A two-dimensional crystal of CdMnBr3Cl was studied in PBEsol, where its CBM effective mass equals 0.74 m₀. Within GFN1-xTB (tight binding), cubic ordered Al0.75In0.25As (P-43m) is found to have a mean atomic volume of 22.6 Å^3/atom. Within PBE+D3(BJ), monoclinic HgPBr (Cm) is found to have an avg. interlayer spacing of 5.125 Å. Within r2SCAN, a tetragonal AlCu(110) slab (P4/mmm) (4.0 Å film) is found to have a calculated band gap of 0.00 eV. Measurements on bulk AlCu (C2/m) find a band gap of 0 eV (metallic, no gap).